Simulation summary

According to BEEF-vdW on rev-vdW-DF2 geometries, an ordered monolayer of the alkyne C8H6 (R-C≡CH → RCC* + ½ H2, R = phenyl) on unmodified copper (111) (surface density 5.21 molecules per nm², 2 in each cell) (remark: not checked against measurements) has a reaction energy per molecule (from the uncoated surface and the gas, negative if favourable) of -0.39 eV and a work function of the uncoated surface of 4.99 eV.

According to rev-vdW-DF2, an ordered monolayer of the phosphonic acid C11H26NO3P (R-PO(OH)2 → RPO3H* + H*, R = 11-aminoundecyl, H* on a surface anion) on bare monoclinic HfO2(-111) (2.29 molecules per nm², 1 per cell) (remark: not checked against measurements; protons moved, so the layer isn't quite the equation's product) has a reaction energy per molecule (from the uncoated surface and the gas, negative if favourable) of -4.40 eV and a reaction energy per area (from the uncoated surface and the gas, negative if favourable) of -10.1 eV/nm².